DFT results

[DFT (PBEsol)] BaMgS₂ (Pmmn): hole effective mass (harmonic mean over directions) = 0.564 m₀, modulus of rigidity (Hill average) = 26.99 GPa, Young's modulus (Voigt–Reuss–Hill average) = 69.31 GPa, ν_VRH = 0.284, polycrystalline longitudinal elastic wave velocity vl = 4.852 km/s
[DFT (r2SCAN)] BaCa₃Ge₄O₁₂ (Pm) (remark: doubtful): hole effective mass (harmonic mean over directions) = 2.113 m₀
[rVV10] C4H10N4Se2 (P21/c): hole effective mass (harmonic mean over directions) = 1.551 m₀
[DFT (r2SCAN)] Mg2C (Fm-3m), -2.25% biaxial strain in the (001) plane, other dimensions held: hole effective mass (harmonic mean over directions) = 0.692 m₀, energy relative to the unstrained structure = 13.38 meV per atom, mean biaxial stress (tension positive) = -7.511 GPa